Fe2Co4PbSi in R-3m, no. 166
functional: r2SCAN+rVV10
density of states within about 0.2 eV of the Fermi level: 0.466 states/eV per atom
spin polarisation near the Fermi level: -27.96 %
largest spin moment on one atom: 3.036 μB

SrLaCuO4 in I4mm, no. 107
functional: RPBE
density of states within about 0.2 eV of the Fermi level: 0.272 states/eV per atom

CSi7 in P3m1, no. 156, 6 GPa
functional: PBEsol
density of states within about 0.2 eV of the Fermi level: 0.118 states/eV per atom

TeMoO6 in P4/mmm, no. 123
functional: PBE
remark: doubtful
density of states within about 0.2 eV of the Fermi level: 0.151 states/eV per atom

Pd5TlAs in P4/mmm, no. 123, uniaxially strained by -1% along [100]
functional: SCAN
density of states within about 0.2 eV of the Fermi level: 0.152 states/eV per atom

PdNi3GeSi3 in Pm, no. 6
functional: r2SCAN+rVV10
density of states within about 0.2 eV of the Fermi level: 0.316 states/eV per atom

ScAg2 in I4/mmm, no. 139, in the ScCu2 lattice
functional: LDA
density of states within about 0.2 eV of the Fermi level: 0.329 states/eV per atom
mean Fermi velocity: 5.620 10⁵ m/s

delta-Pd2Al3
functional: rSCAN
density of states within about 0.2 eV of the Fermi level: 0.216 states/eV per atom